First-principles data

Crystal & Space group & Theory & Formation energy per atom [eV/atom] \\
\hline
Sr3Nb2O8 & R-3m & r2SCAN+rVV10 & -3.18 \\
CoRu3 & P-6m2 & r2SCAN & 0.11 \\